Q: What does DFT-r2SCAN give for Ni3Pd2Pt in P-1?
A: The ⟨V_Bader⟩(Ni) is 10.7 Å^3, the ⟨V_Bader⟩(Pd) is 14.8 Å^3 and the ⟨V_Bader⟩(Pt) is 16.7 Å^3.

Task: estimate the r2SCAN+U result for Co7(TeO3)4Br6 in C2/c.
Answer: ⟨V_Bader⟩(Co) 10.4 Å^3, ⟨V_Bader⟩(Te) 21.0 Å^3, ⟨V_Bader⟩(Br) 36.0 Å^3 and ⟨V_Bader⟩(O) 13.6 Å^3